DFT results

Crystal  Symmetry  Functional  Result
Sr4Ce3NpN8  R-3m  DFT-r2SCAN  computed band gap with spin-orbit coupling 0.32 eV
SnCl4·5H2O  C2/c  r2SCAN+rVV10  bulk over shear modulus 2.39; longitudinal sound speed 3.51 km/s; transverse sound speed 1.82 km/s; mean sound speed 2.03 km/s; Debye temperature 263 K; minimum lattice thermal conductivity 0.75 W/(m K)
YPdPt2Ga2  P-3m1  DFT-r2SCAN  interband ε2 (3 eV) 9.6; interband ε2 (5 eV) 7.8
VIr2Al8  Immm  DFT-r2SCAN  computed band gap 0.00 eV
Sr3CaSn12  P4/mmm  DFT-r2SCAN  mean Bader charge (Sr) 1.28 e; mean Bader charge (Ca) 1.33 e; mean Bader charge (Sn) -0.43 e
V3PtC  Pm-3m  DFT-r2SCAN  field gradient Vzz (V) -10.0 ×10²¹ V/m²; field gradient's asymmetry (V) 0.04; quadrupole coupling size (V) 12.6 MHz; highest NQR line (V) 2.70 MHz; field gradient Vzz (C) 0.03 ×10²¹ V/m²
Cs2Sr3Cl8  C2/m  r2SCAN+rVV10  field gradient Vzz (Cs) -3.70 ×10²¹ V/m²; field gradient's asymmetry (Cs) 0.30; quadrupole coupling size (Cs) 0.307 MHz; highest NQR line (Cs) 0.065 MHz
Zr  Fm-3m  DFT-r2SCAN  interband ε2 (0.5 eV) 21; interband ε2 (0.75 eV) 31; interband ε2 (1 eV) 29; interband ε2 (1.25 eV) 29; interband ε2 (1.5 eV) 27; interband ε2 (2 eV) 17
La5Cu4P4O4Cl2  I4/mmm  DFT-r2SCAN  elastic constant (C11) 173 GPa; elastic constant (C12) 47.1 GPa; elastic constant (C13) 61.8 GPa; elastic constant (C33) 104 GPa; elastic constant (C44) 41.0 GPa; elastic constant (C66) 55.0 GPa
Sr2NiPt4Sb3  P-4m2  DFT-r2SCAN  states at the Fermi level 0.53 per eV per atom
LiHg2GaCl4  Fddd  r2SCAN+rVV10  volume 28.6 Å³ per atom
Na2Cd3O4  C2/m  DFT-HSE06  computed least direct gap 1.26 eV; computed band gap with spin-orbit coupling 1.18 eV